tetragonal Zn2LaPN4 (space group I-42m)
functional: r2SCAN+rVV10
net magnetic moment μ: 0.00 μB/atom

orthorhombic tantalum oxyphosphate (TaO(PO4)) (space group Pnma)
functional: r2SCAN
net magnetic moment μ: 0.00 μB/atom

hexagonal Sc4GeN3 (space group P6_3/mmc)
functional: r2SCAN
net magnetic moment μ: 0.00 μB/atom

Sr6YAl(BO3)6 (space group R-3)
functional: HSE06
net magnetic moment μ: 0.00 μB/atom

TmZrN2 (space group R-3m)
functional: r2SCAN
remark: 4f moments left out
net magnetic moment μ: 0.00 μB/atom

orthorhombic PdY3 (space group Pnma)
functional: r2SCAN
net magnetic moment μ: 0.17 μB/atom

monoclinic MoBiO4 (space group P2_1/c)
functional: r2SCAN
net magnetic moment μ: 0.17 μB/atom

hexagonal Hf4InN3 (space group P-6m2)
functional: r2SCAN
net magnetic moment μ: 0.00 μB/atom

TbCoGa5 (space group P4/mmm)
functional: PBEsol
remark: 4f moments left out
net magnetic moment μ: 0.00 μB/atom

Ga4GeSb2Te (space group I-4)
functional: r2SCAN
net magnetic moment μ: 0.00 μB/atom

MnTi2S6 (space group P-3m1)
functional: HSE06
remark: the magnetic order is undecided
net magnetic moment μ: 0.00 μB/atom

monoclinic IrMgBr6 (space group C2)
functional: r2SCAN
net magnetic moment μ: 0.12 μB/atom